[r2SCAN on HSE06 geometries] baddeleyite-type HfO2, interstitial ruthenium (Ru_i), charge -1, spin 1/2, about C1 symmetry, nucleus: Hf with 7 O at 2.11 to 2.29 Å and 1 Ru at 2.72 Å, 2.72 Å from the atom with the most spin (remark: this charge is never the stable one): Voronoi spin population of the atom = -0.022 electrons
[PBEsol on HSE06 geometries] 4H-SiC (space group P63mc), interstitial N next to interstitial N, 4H polytype, charge -1, spin 1/2, about C1 symmetry, nucleus: Si with 4 C at 1.85 to 1.90 Å, 2.52 Å from the atom with the most spin (remark: this charge is never the stable one): Voronoi spin population of the atom = 0.056 electrons
[r2SCAN on HSE06 geometries] β-Si3N4, carbon–carbon complex (CSi–CSi), charge -1, spin 1/2, about C1 symmetry, nucleus: Si with 4 N at 1.72 to 1.74 Å, 2.58 Å from the atom with the most spin (remark: this charge is never the stable one): Voronoi spin population of the atom = 0.031 electrons
[PBEsol on HSE06 geometries] diamond cubic Si (space group Fd-3m), Ta on Si's site, charge -1, spin 1, about Td symmetry, nucleus: Ta with 4 Si at 2.49 Å, part of the defect and with the most spin: Voronoi spin population of the atom = 0.923 electrons
[r2SCAN on HSE06 geometries] α-quartz SiO2, interstitial copper (Cu_i), charge +2, spin 1/2, about C1 symmetry, nucleus: Si with 4 O at 1.57 to 1.69 Å, 2.76 Å from the atom with the most spin, the higher in isotropic coupling's size of 2 such: Voronoi spin population of the atom = -0.001 electrons
[DD-PBE0 on HSE06 geometries] β-Ga2O3, nitrogen–hydrogen complex (N_O–H_i), charge +1, spin 1/2, on the O site with 3 Ga at a mean 1.87 Å, about C1 symmetry, nucleus: Ga with 5 O at 1.95 to 2.11 Å and 1 N at 1.96 Å, 1.96 Å from the atom with the most spin (remark: this charge is never the stable one): Voronoi spin population of the atom = -0.004 electrons
[DD-PBE0 on HSE06 geometries] tetragonal HfSiO4 (space group No. 141), oxygen–silicon divacancy (VO–VSi), charge -3, spin 1/2, about Cs symmetry, nucleus: Si with 4 O at 1.63 Å, 2.93 Å from the atom with the most spin: Voronoi spin population of the atom = 0.009 electrons
[DFT-HSE06] rutile SnO2, magnesium dopant on a tin site (MgSn), charge -1, spin 1/2, about Cs symmetry, nucleus: Sn with 6 O at 2.01 to 2.14 Å, 2.14 Å from the atom with the most spin: Voronoi spin population of the atom = -0.006 electrons, s-orbital spin population in the atom's PAW sphere = -0.003 electrons, p-projected spin magnetization within the atom's PAW sphere = -0.007 electrons, d contribution to the site's PAW-sphere spin magnetisation = -0.002 electrons, f-electron spin density integrated over the atomic PAW sphere = 0.001 electrons
[DD-PBE0 on HSE06 geometries] zinc-blende Si0.5Ge0.5 (space group No. 216), phosphorus–vacancy complex (PGe–VSi), an ordered alloy, charge -2, spin 1/2, about Cs symmetry, nucleus: Si with 4 Ge at 2.40 to 2.41 Å, 6.22 Å from the atom with the most spin, mean of 2 alike: Voronoi spin population of the atom = 0.009 electrons
[PBEsol on HSE06 geometries] InGaZnO4 (space group P2/m), Si on Ga's site next to interstitial O, Ga and Zn ordered in rows, charge 0, spin 1/2, about C1 symmetry, nucleus: Si with 5 O at 1.70 to 1.74 Å, part of the defect, 1.7 Å from the atom with the most spin (remark: this charge is never the stable one): Voronoi spin population of the atom = -0.009 electrons
[DD-PBE0 on HSE06 geometries] wurtzite GaN, fluorine–fluorine complex (F_i–F_i), charge -1, spin 1/2, about Cs symmetry, nucleus: Ga with 4 N at 1.90 to 1.97 Å, 1.9 Å from the atom with the most spin, mean of 2 alike: Voronoi spin population of the atom = -0.007 electrons